Pt3CaO6 in Cmmm, (001) slab / DFT-r2SCAN (remark: may be polar) / surface formation energy: 1.55 J/m²
CuNaS in P213 / DFT-PBEsol / D_calc: 3.57 g cm⁻³ / formation energy with respect to competing phases: 57 meV atom⁻¹
AlNbB in Cmcm / DFT-r2SCAN / D_calc: 5.73 g cm⁻³ / formation energy with respect to competing phases: 84 meV atom⁻¹ / cohesive energy: 5.99 eV atom⁻¹ / total density of states (TDOS) at E_F: 0.38 per eV per atom
ZnTi6Sb in P-6m2 / r²SCAN+rVV10 (remark: the magnetic order is undecided) / largest site-resolved magnetic moment: 0.32 Bohr magnetons / magnetization: 0.00 T / unsigned degree of spin polarisation at E_F: 0.00 % / energy by which FM order is favored over the best competing order: -1 meV per magnetic atom
Co2TcO7H3 in P21/m / r²SCAN+U+rVV10 / energy per unit area required to peel a layer from the bulk: 12.6 meV Å⁻²
Hf5Te2 in I4/mmm / r²SCAN+rVV10 / D_calc: 11.30 g cm⁻³ / formation energy with respect to competing phases: 28 meV atom⁻¹ / cohesive energy: 5.97 eV atom⁻¹ / total density of states (TDOS) at E_F: 0.45 per eV per atom
ordered Sr0.75Ca0.25Bi3 in Pm / r²SCAN+rVV10 / V/N: 34.0 Å3/atom
Ti2HfN3 in P-3m1 / DFT-r2SCAN / B_0: 277 GPa
NbTi2C2 in C2/c / DFT-r2SCAN / E_f: -0.78 eV atom⁻¹
SnNa2GeP2 in Pm, (11-1) slab / r²SCAN+rVV10 (remark: may be polar) / surface formation energy: 0.70 J/m²
Rh2Ni4FeMn in P4mm / DFT-r2SCAN / E_f: -0.14 eV atom⁻¹
Zr3GeO8 in I-42m / DFT-r2SCAN / B_0: 219 GPa
Ca3ReN3 in P63/m / DFT-r2SCAN / D_calc: 4.84 g cm⁻³ / formation energy with respect to competing phases: 70 meV atom⁻¹ / cohesive energy: 4.95 eV atom⁻¹ / total density of states (TDOS) at E_F: 0.31 per eV per atom
WK2O3 in Immm / DFT-HSE06 / theoretical band gap: 0.00 eV
InTh3N in Pm-3m, (100) slab / DFT-r2SCAN / surface formation energy: 1.13 J/m²
strontium tantalum oxynitride in Cmcm / r²SCAN+rVV10 / E_f: -2.65 eV atom⁻¹
InMg2LiO4 in P4/mmm / r²SCAN+rVV10 / D_calc: 4.94 g cm⁻³ / cohesive energy: 4.85 eV atom⁻¹
Ti4B2O11 in P2/c / the study of doping limits (r²SCAN, against HSE06's band edges) / p-type Fermi level limit above E_v: 1.93 eV / E_C − E_F at the n-type doping limit: -0.34 eV
Ga8Pd3Tb3 in Imm2, (100) slab / DFT-r2SCAN / vacuum work function: 4.13 eV
Cu2Al2TeSe3 in Fmm2 / HSE06+D3 / theoretical min. direct gap: 1.83 eV / theoretical energy gap including spin-orbit interaction: 1.78 eV / D_calc: 5.10 g cm⁻³ / formation energy with respect to competing phases: 29 meV atom⁻¹
Al13Li12O26 in P-1, (2-10) slab / DFT-r2SCAN / vacuum work function: 6.65 eV
SnBeLiPN4 in Pc / DFT-r2SCAN / V/N: 9.9 Å3/atom
Nb3Sb2Te5 in I-43m / r²SCAN+rVV10 / E_f: -0.49 eV atom⁻¹
Ir2BaO6 in P63/mcm, (11-24) slab / DFT-r2SCAN / surface formation energy: 0.88 J/m²
bismuth diselenide in C2/m / vdW-DF3-opt2 / V/N: 27.5 Å3/atom
Be3Ni in I4/mmm, (213) slab, no spin / DFT-r2SCAN / vacuum work function: 4.86 eV
SnZnLiSbO6 in Pnn2 / r²SCAN+rVV10 / interband spacing to the next-higher band at the electron band edge: 2.93 eV / closest approach in energy of the top valence band to the next lower band around the VBM: 0.00 eV / lowest hole effective mass in any crystal direction: 4.00 m0 / effective hole mass m_h* along the direction of largest mass: 14.89 m0 / energy separation between the VBM and the opposite-spin valence band edge: 0.00 eV / splitting between the top two valence bands at the VBM: 0.06 eV
PtNiK6H2S4O12Cl4 in Cm / DFT-r2SCAN / magnetization M: 0.00 μ_B/atom
Li2In3GaAs2Te2Se2 in P-4m2 / r²SCAN+rVV10 / rigidity modulus: 18 GPa / Young's modulus: 46 GPa
CuAcSb2 in I4/mmm, (105) slab / DFT-PBEsol / vacuum work function: 3.94 eV
Hf3TiO2N4 in Ibca / DFT-r2SCAN / V/N: 12.1 Å3/atom
BiLi7Se2 in Ibam / DFT-r2SCAN / B_0: 31 GPa